Ca₃Rh₇Zn₂ intermetallic (space group No. 166)
functional: r2SCAN
DOS at E_F: 0.70 per eV per atom

TiMoBi intermetallic (space group No. 63)
functional: r2SCAN+rVV10
⟨q_Bader⟩(Ti): 1.10 e
⟨q_Bader⟩(Mo): -0.59 e
⟨q_Bader⟩(Bi): -0.52 e

rubidium plutonium fluoride Rb₃PuF₇ (space group No. 8)
functional: r2SCAN+U
Pu local moment: 3.54 μ_B

As1 I2 P1 Zn4 (space group No. 82)
functional: r2SCAN+rVV10
P 3p orbital occupancy per atom: 4.7
occupied P 3p band center relative to the valence band maximum: -2.08 eV
I 5p orbital occupancy per atom: 5.6
occupied I 5p band center relative to the valence band maximum: -2.97 eV